SevenNet-0 (machine-learned potential) predicts that NaAg3Te4O14 (space group C2/m) has a shear modulus (Hill average) of 48.74 GPa, a Young's modulus (Hill average) of 125.9 GPa, a highest zone-centre vibration of the computed cell of 684.0 cm⁻¹, an energy of mixing from Ag2Te2O7 and Na2Te2O7 in the Imma structure of -4.237 meV/atom, a Poisson's ratio (Hill average) of 0.292 and a longitudinal speed of sound in a polycrystal of 5.203 km/s.

PBEsol predicts that Ba3Sr3Mg2 (space group C2/m) has a density of states within about 0.4 eV of the Fermi level of 1.271 states/eV per atom.

TM predicts that Sn_P⁰ in strontium tin phosphide (Sr4SnP) (space group P4/mmm) (24-atom cell, chemical potentials of the pure elements) (remark: doubtful: it includes the strain energy of another functional's geometry) has a defect formation energy of 0.96 eV.

r2SCAN gives the (110) facet of lead titanium oxide (Pb2Ti3O8) (space group C2/m) (16.0 Å thick) a calculated band gap of 2.37 eV.

LDA gives copper zinc aluminum telluride (Cu2ZnAlTe4) (space group Fmm2) a calculated band gap of 0.00 eV.

HSE06 gives lanthanum aluminum tungsten oxide (LaAlWO6) (space group P312) a lattice constant a of 5.055 Å, a lattice constant c of 5.184 Å, a density of 6.452 g/cm³, a mean distance to the nearest neighbour of 1.965 Å and a shortest distance between two atoms of 1.903 Å.

HSE06 predicts that Vac_Hg⁰ in copper mercury fluoride (CuHgF5) (space group P-1) (28-site supercell) has a calculated widest gap near the Fermi level of 0.386 eV, a calculated gap between filled and empty levels of 0.000 eV, a net spin moment of the cell of 2 μB and a largest spin moment on one atom of 1.138 μB.

PBEsol gives Mo2Si3C5 (space group Imm2) an energy of formation of 0.32 eV/atom.

r2SCAN+rVV10 gives Vac_Cr⁰ (site 3 of 3) in pseudo-hollandite TlCr5S8 (28-site supercell) (remark: not the ground state) a net spin moment of the cell of 24 μB and a largest spin moment on one atom of 2.839 μB.

BEEF-vdW predicts that a neutral Ni vacancy (next to 6 Ge, 3 Ni and 4 Pt) in Pt3Ni4Ge4 (space group P3m1) (33-atom cell, from the pure elements) (remark: doubtful: it includes the strain energy of another functional's geometry) has a defect formation energy of 0.15 eV.

r2SCAN gives tin silicide (Sn3Si2) (space group R3m) an energy of formation of 0.14 eV/atom.

MS-B86bl predicts that the (110) facet of Mg-Sc-Rh-Pt compound MgScRhPt (space group F-43m) (4.5 Å thick) (remark: doubtful: it includes the strain energy of another functional's geometry) has a surface energy of 1.46 J/m2.

MACE-MPA-0 (machine-learned potential) predicts that Mn substituting for Si (site 2 of 2) in 4H-SiC (space group P63mc) (1 in 16) has a substitution energy of 2.40 eV.

r2SCAN+D3(BJ) gives In_Se⁰ (next to 3 Bi and 3 In) in indium bismuth selenide (In2Bi2Se5) (space group P-3m1) (36-site supercell) a mean outward shift of the defect site's first shell of neighbours of -0.009 Å and a largest shift of a host atom of 0.155 Å.

r2SCAN gives Sn_i⁰ in zinc tin selenide (Zn2SnSe4) (space group P-42m) (28-atom cell, chemical potentials of the pure elements) a defect formation energy of 2.38 eV.

PBEsol predicts that Li substituting for Cu in CuCr2S4 (space group Fd-3m) (1 in 4) has a density of states within about 0.4 eV of the Fermi level of 0.444 states/eV per atom, a spin polarisation near the Fermi level of 83.10 %, a net spin moment of the cell of 20.08 μB and a largest spin moment on one atom of 2.635 μB.